Within DFT-HSE06, a (11-20)-oriented rhombohedral Cs4HgP2 surface (R-3m) (6.1 Å thick film) is found to have an ionization potential of 1.81 eV.

A two-dimensional crystal of tetragonal Bi2BrClO2 (P4mm) (number of layers: 1) was studied in HSE06@PBE (remark: doubtful), where its ionization potential equals 7.98 eV.

Within DFT-PBEsol, a (100)-oriented tetragonal AgAlCd2S4 surface (I-42m) (8.6 Å thick film) is found to have an ionization potential of 6.25 eV.

a (10-10)-oriented hexagonal NaPRb2 surface (P63/mmc) (9.1 Å thick film) was studied in DFT-HSE06, where its ionization potential equals 2.29 eV.

Experimentally, SSn (Pnma) has an ionisation energy of 4.71 eV (single crystal, 300 K, XPS). Within DFT-HSE06, a (001)-oriented tetragonal SSn surface (P4/nmm) (17.2 Å thick film) is found to have an ionization potential of 4.50 eV.

a (100)-oriented orthorhombic GeLa2S5 surface (Pbam) (3.9 Å thick film) was studied in optB88-vdW, where its ionization potential equals 6.07 eV.

Within BLYP+D3(BJ), a (010)-oriented monoclinic Cs2H5N surface (Cm) (8.8 Å thick film) is found to have an ionization potential of 2.68 eV.

a (100)-oriented tetragonal KNa2Se4V surface (I-42m) (11.2 Å thick film) was studied in DFT-r2SCAN, where its ionization potential equals 5.82 eV.

A two-dimensional crystal of Bi4S2Sb2Te7 was studied in DFT-PBEsol (remark: doubtful), where its ionization potential equals 5.36 eV.

a (001)-oriented cubic PRhSe surface (P213) (11.6 Å thick film) was studied in DFT-HSE06, where its ionization potential equals 5.46 eV.

a (11-20)-oriented trigonal GeO6PbTe surface (P312) (10.2 Å thick film) was studied in DFT-HSE06, where its ionization potential equals 8.04 eV.

a (100)-oriented tetragonal Cs2F5MoO surface (I4mm) (12.9 Å thick film) was studied in DFT-PBEsol, where its ionization potential equals 4.23 eV.